DFT results

Q: What does r²SCAN give for rhombohedral CoV2RuO6 (#146) (-1% isotropic strain within the (0001) plane) (remark: doubtful)?
A: The magnetization M is 0.50 μB per atom.